ZnO, C(O) center, spin state with total moment 0 μB for defect charge +4 and 1 μB for defect charge +3
functional: DD-r2SCAN
remark: the same atoms are lower as another defect; one charge is never the lowest (negative U); an unsure charge correction; such barriers missed their lab check, and real ones can be far lower
classical capture barrier from the configuration-coordinate curves (hole capture at charge +3): 0.08 eV